Calculations on HI(ads) → H(ads) + I(ads) on Rh(111) at 7.0 nm⁻² Cl precoverage (1.01 nm² surface supercell) with harmonic transition-state theory on RPBE//rev-vdW-DF2 (remark: an adsorbed state may be short-lived; the reactant is unbound in this method, so this means little) yield a log10 of the forward rate coefficient in s⁻¹ at 200 °C of 10.8, a log10 of the forward rate coefficient in s⁻¹ at 300 °C of 11.2 and a log10 of the forward rate coefficient in s⁻¹ at 400 °C of 11.5. With harmonic transition-state theory on r²SCAN+rVV10//rev-vdW-DF2, we obtain for the reaction N2H4* → 2 NH2* on Mo(110) precovered with 3.6 PF3 per nm² (1.12 nm² cell) (remark: the same calculation in rev-vdW-DF2 missed its lab check on clean surfaces' barriers) a log10 of the forward rate coefficient in s⁻¹ at 200 °C of 7.9, a log10 of the forward rate coefficient in s⁻¹ at 300 °C of 8.9, a log10 of the forward rate coefficient in s⁻¹ at 400 °C of 9.6 and a log10 of the reverse reaction rate per site in s⁻¹ at unit coverages and 300 °C of -11.9.